Calculated properties

1. Al1 Cr1 Ni1 Ti1 [F-43m, no. 216]: r2SCAN meta-GGA formation energy per atom -0.31 eV per atom
2. K1 La1 Te2 [R-3m, no. 166]: PET-OMat-S+D3(BJ) (machine-learned potential) formation energy per atom -1.48 eV per atom